| crystal | space group | functional | result |
|---|---|---|---|
| NaTl(SeO4)2 | C2/m | r2SCAN meta-GGA | hole effective mass along the b axis 1.7 m_e; effective mass of holes at an angle of 18° to [101̄] 3.0 m_e; effective mass of holes at an angle of 11° to [101] 11 m_e |
| Te2SO7 | Pmn21 | r2SCAN+rVV10 | hole effective mass along a 1.3 m_e; hole effective mass along the c axis 3.1 m_e; hole effective mass along the b axis 7.4 m_e |
| rhombohedral Na₆WO₆ | R3̄ | r2SCAN meta-GGA | hole effective mass mh* in the (001) plane 15 m_e; hole effective mass along the c axis 22 m_e |
| orthorhombic C₄H₄O₆Pb | P2₁2₁2₁ | r2SCAN+rVV10 | hole effective mass along the b axis 2.0 m_e; hole effective mass along a 3.5 m_e; hole effective mass along the c axis 45 m_e |
| rhombohedral Sr₃V(BO₃)₃ | R3̄ | r2SCAN+U | hole effective mass mh* in the (001) plane 45 m_e; hole effective mass along the c axis 41 m_e |
| orthorhombic CaB₅O₇F₃ | Cmc2₁ | r2SCAN meta-GGA | hole effective mass along the c axis 1.6 m_e; hole effective mass along a 6.3 m_e; hole effective mass along the b axis 11 m_e |
| orthorhombic K₂As₂P | Fmmm | r2SCAN+rVV10 | hole effective mass along the b axis 0.40 m_e; hole effective mass along a 0.47 m_e; hole effective mass along the c axis 2.2 m_e |
| Cu2In2Te3S | C2 | r2SCAN+rVV10 | hole effective mass at 20° from the a axis 0.47 m_e; hole effective mass along the b axis 0.66 m_e; effective hole mass along a direction tilted 20° from the normal to the a–b plane 1.0 m_e |
| RbNaFe2Br8 | C2/m | r2SCAN+U+rVV10 | hole effective mass along the b axis 1.8 m_e; hole effective mass perpendicular to the bc plane 10 m_e; hole effective mass along the c axis 31 m_e |
| triclinic C₁₄H₁₂Br₂N₈O₄Pd | P1̄ | r2SCAN+rVV10 | effective mass of holes at an angle of 13° to [11̄0] 45 m_e |
| monoclinic C₄H₈N₂O₆U | C2/c | r2SCAN+rVV10 | effective hole mass along a direction tilted 5° from the c axis 4.7 m_e; valence-band hole effective mass at an angle of 5° to the reciprocal axis a* 21 m_e |
| monoclinic MgSnI₄ | C2/m | r2SCAN+rVV10 | effective hole mass along a direction tilted 14° from the normal to the a–b plane 0.37 m_e; hole effective mass along the b axis 1.0 m_e; hole effective mass at 14° from the a axis 1.1 m_e |
| monoclinic Ag₆SeS₂ | C2/m | r2SCAN meta-GGA | hole effective mass along the b axis 0.22 m_e; hole effective mass at 6° from the a axis 1.8 m_e; effective hole mass along a direction tilted 6° from the normal to the a–b plane 14 m_e |
| monoclinic YSnF₇ | P2₁ | r2SCAN meta-GGA | hole effective mass along the b axis 6.8 m_e |
| monoclinic Ba₂Bi₂S₅ | C2/m | r2SCAN+rVV10 | hole effective mass along the c axis 0.24 m_e; hole effective mass along the b axis 0.47 m_e; hole effective mass perpendicular to the bc plane 13 m_e |
| Sr3Ga2N4 | Pnna | r2SCAN meta-GGA | hole effective mass along the b axis 3.6 m_e; hole effective mass along the c axis 4.1 m_e; hole effective mass along a 6.8 m_e |
| monoclinic Os₂OF₈ | C2/m | r2SCAN+rVV10 | effective hole mass along a direction tilted 10° from the normal to the a–b plane 6.3 m_e; hole effective mass along the b axis 9.2 m_e |
| triclinic BaFeSn₂F₈ | P1̄ | r2SCAN+U | hole effective mass at 9° from the a axis 34 m_e |
| triclinic C₈H₆N₄OS | P1̄ | r2SCAN+rVV10 | effective mass of holes at an angle of 21° to [110] 3.5 m_e; effective mass of holes at an angle of 8° to [11̄0] 11 m_e; effective hole mass along a direction tilted 6° from the c axis 23 m_e |
| LiTl2VBr6 | P-1 | r2SCAN+U+rVV10 | hole effective mass at 7° from the b axis 1.8 m_e; hole effective mass at 13° from the a axis 12 m_e; effective hole mass along a direction tilted 14° from the normal to the a–b plane 22 m_e |
| AgZrCl5 | C2/c | r2SCAN+rVV10 | valence-band hole effective mass at an angle of 2° to the reciprocal axis a* 3.8 m_e; hole effective mass along the b axis 10 m_e; effective hole mass along a direction tilted 2° from the c axis 16 m_e |
| trigonal KCdAsCl₆ | P312 | r2SCAN+rVV10 | hole effective mass mh* in the (001) plane 17 m_e; hole effective mass along the c axis 4.6 m_e |
| HTB-iron trifluoride | Cmcm | r2SCAN+U | hole effective mass along the b axis 3.5 m_e; hole effective mass along the c axis 10 m_e; hole effective mass along a 22 m_e |
| Ga6(BO3)5F3 | P63/m | r2SCAN meta-GGA | hole effective mass mh* in the (001) plane 15 m_e; hole effective mass along the c axis 4.3 m_e |
| RbLiHg2Cl6 | R-3 | r2SCAN+rVV10 | hole effective mass mh* in the (001) plane 2.9 m_e |
| Rb7O2I3 | Cmmm | r2SCAN+rVV10 | hole effective mass along the c axis 0.52 m_e; hole effective mass along a 7.9 m_e |
| Bi6GeSe10 | R-3m | r2SCAN+rVV10 | hole effective mass mh* in the (001) plane 0.29 m_e; hole effective mass along the c axis 0.95 m_e |
| monoclinic TiV₂Cl₆ | C2/m | r2SCAN+U+rVV10 | hole effective mass along the b axis 6.8 m_e |
| hexagonal C₉H₂₁O₄P | P6₃ | r2SCAN+rVV10 | hole effective mass mh* in the (001) plane 30 m_e; hole effective mass along the c axis 1.9 m_e |
| monoclinic C₁₄H₁₀O₈ | C2/c | r2SCAN+rVV10 | hole effective mass along the c axis 1.5 m_e; hole effective mass along the b axis 2.5 m_e |
| triclinic C₂₂H₂₀CoN₆O₁₀ | P1̄ | r2SCAN+rVV10 | hole effective mass along a 12 m_e |
| orthorhombic Tl₂SeOF₄ | Cmcm | r2SCAN+rVV10 | hole effective mass along the c axis 0.63 m_e; hole effective mass along a 1.3 m_e; hole effective mass along the b axis 4.8 m_e |